NaAlMo<sub>2</sub>O<sub>8</sub> in C2/c, no. 15 / r²SCAN / maximum polar-mode LO frequency ω<sub>LO</sub>: 1012 cm^-1
cubic Zn<sub>3</sub>N<sub>2</sub> / r²SCAN / shortest Zn–N distance: 1.99 angstrom